{"compound": "inward diffusion of Cl at the Al/Co-terminated CoAl(110) surface", "system": "1.5 Cl atoms/nm², from its most stable site on the surface to that 2.15 to 4.3 Å deep", "method": "rev-vdW-DF2", "remark": "not checked against measurements; magnetic, but relaxed without spin; the highest saddle was missed, so the barrier is only a lower bound; rough, as the saddle is mainly a motion of other atoms; the saddle leads to a state with a displaced host atom", "pre-exponential factor at 300 °C [s⁻¹]": 2.1e+12}